DFT results

formula  symmetry  case  method  remark  result
Cu4Ni2Sn3Sb3  R32, #155  -  PET-OMat-S (machine-learned potential)  -  lowest optical phonon at the zone centre (negative if imaginary) 63.23 cm⁻¹
BaRuPb2O6  R-3  -  PBEsol  -  lowest optical phonon at the zone centre (negative if imaginary) 75.82 cm⁻¹
LaPt4Al3  R-3m  +1.5% biaxial strain in the (11-20) plane  PBEsol  -  lowest optical phonon at the zone centre (negative if imaginary) 62.59 cm⁻¹
YScInN3  P3m1, #156  -0.75% biaxial strain in the (10-10) plane  r²SCAN  -  lowest optical phonon at the zone centre (negative if imaginary) 108.0 cm⁻¹; mean lattice thermal conductivity at 300 K 11.06 W/(m K); lattice thermal conductivity across the c axis at 300 K 12.22 W/(m K); lattice thermal conductivity along the c axis at 300 K 8.732 W/(m K); mean lattice thermal conductivity at 300 K with a single isotope of each element 11.07 W/(m K)
Ag2ZnSiO4  Pc, #7  +3% biaxial strain in the (001) plane  PBEsol  -  lowest optical phonon at the zone centre (negative if imaginary) 41.31 cm⁻¹
GaAlS2Se  Cm, #8  +1% biaxial strain in the (100) plane  SG4  -  lowest optical phonon at the zone centre (negative if imaginary) 81.71 cm⁻¹; mean electronic relative permittivity 6.039; long-wavelength refractive index (mean over directions) 2.458
Cs3RbTe2  P-4m2  -  PBEsol  -  lowest optical phonon at the zone centre (negative if imaginary) 38.02 cm⁻¹; mean electronic relative permittivity 3.625; long-wavelength refractive index (mean over directions) 1.904; birefringence (extraordinary less ordinary index) 0.001
Ta3Mn  Cmmm, #65  on the lattice of W3Mn  PBEsol  -  lowest optical phonon at the zone centre (negative if imaginary) 93.74 cm⁻¹
Lu2S3  C2/c  -  PBEsol  -  lowest optical phonon at the zone centre (negative if imaginary) 74.29 cm⁻¹; mean lattice thermal conductivity at 300 K 4.262 W/(m K); mean lattice thermal conductivity at 300 K with a single isotope of each element 4.281 W/(m K)
wurtzite manganese telluride  -  -  LDA  not the ground state  lowest optical phonon at the zone centre (negative if imaginary) 36.31 cm⁻¹
MgHgZn2S4  R3m, #160  -  r²SCAN  -  lowest optical phonon at the zone centre (negative if imaginary) 29.26 cm⁻¹
Pb2MgN6C6O6  R-3, #148  on the lattice of Ba2MgN6C6O6  r²SCAN  -  lowest optical phonon at the zone centre (negative if imaginary) 34.38 cm⁻¹